First-principles data

The (010) surface of Ni3Cu (C2/m) (4.9 Å film) was studied in PET-OMat-S (machine-learned potential), where its surface energy equals 2.31 J/m².
A neutral Si vacancy (site 3 of 6) in Si8C7Ge (Pmm2) (64-atom cell, from the pure elements) was studied in PET-OMAD-S (machine-learned potential), where its formation energy equals 5.84 eV.